Crystal & System & Functional & Remark & log₁₀ of the net reaction rate per surface site (s⁻¹) at 150 °C, side reactions ignored & log₁₀ of the net reaction rate per surface site (s⁻¹) at 250 °C, side reactions ignored & log₁₀ of the net reaction rate per surface site (s⁻¹) at 350 °C, side reactions ignored & log₁₀ of the net reaction rate per surface site (s⁻¹) at 450 °C, side reactions ignored \\
\hline
bare c-TaN(100) (distorted) & reaction Ru(EtCp)2 → Ru(EtCp)* + EtCp* (Ru(EtCp)2 = bis(ethylcyclopentadienyl)ruthenium), 1.54 nm² supercell, gas pressure 10 Pa & transition-state theory on rev-vdW-DF2//r2SCAN+rVV10 & this method missed its lab check on sticking probabilities; a higher saddle may lie on the way; a structure isn't fully relaxed; its electronic state is in doubt; the ideal slab's distortion is peculiar to this cell; the saddle may be that of another motion & -2.0 & -1.8 & -1.7 & -1.6 \\